DFT results

* Zn2AlO2N [Cc]: r²SCAN bulk modulus K 166 GPa
* ZnCN2 [I-42d]: r²SCAN bulk modulus K 79 GPa
* Ba3ZnTa2O9 [P-3m1]: r²SCAN bulk modulus K 152 GPa
* Co47Ga16Bi [Fmm2]: r²SCAN bulk modulus K 174 GPa
* NaBa2O [Cmme]: r²SCAN bulk modulus K 10 GPa
* Sr4Nb5O15 [C2/m]: r2SCAN+rVV10 bulk modulus K 200 GPa
* LiMn4O8 [P2_12_12_1]: r2SCAN+U bulk modulus K 120 GPa
* ThMo2Ge2C [P4/mmm]: r²SCAN bulk modulus K 188 GPa
* orthorhombic LaTiO3 [Pnma]: r2SCAN+U bulk modulus K 168 GPa
* BaCuSn3 [I4mm]: r2SCAN+rVV10 bulk modulus K 56 GPa
* CaCd4S5 [P3m1]: r²SCAN bulk modulus K 55 GPa
* Cu2HgGeTe3S [Cm]: r2SCAN+rVV10 bulk modulus K 59 GPa
* LaPd3Se4 [Pm-3n]: r²SCAN bulk modulus K 92 GPa
* Sc2HfN3 [P-3m1]: GGA-PBEsol bulk modulus K 234 GPa
* Pd5TlS [P4/mmm]: r²SCAN bulk modulus K 148 GPa
* BaPtSn3 [I4mm]: r²SCAN bulk modulus K 68 GPa
* Th2Ni7 [R-3m]: r²SCAN bulk modulus K 158 GPa
* SrPd3Cu2 [P6/mmm]: r2SCAN+rVV10 bulk modulus K 120 GPa
* ZrTi2C2 [R-3m]: DFT-LDA bulk modulus K 158 GPa
* Sc16Cu32Ga15Si [Im-3m]: r²SCAN bulk modulus K 120 GPa
* RbCaSb [P4/nmm]: r²SCAN bulk modulus K 19 GPa
* Sr2TaN3 [C2/c]: r2SCAN+rVV10 bulk modulus K 81 GPa
* ZrTa2B6 [P6/mmm]: r²SCAN bulk modulus K 291 GPa
* Th2Pd [I4/mcm]: r²SCAN bulk modulus K 86 GPa